First-principles data

r2SCAN+rVV10 predicts that a shorted thin-film capacitor of wurtzite-structured Al₀.₈₆B₀.₁₄N(0001) with V-terminated VN(111) as top and bottom electrodes (8 cation planes thick, ordered alloy with zigzag chains of the rarer cation, rock-salt VN strained to fit the film, single domain) (remark: not checked against measurements) has a lower principal misfit strain in the electrode fitted to the film (+ tensile, − compressive) of 4.5 % and a maximum in-plane principal strain applied to the electrode to match the film (positive for tension) of 4.8 %.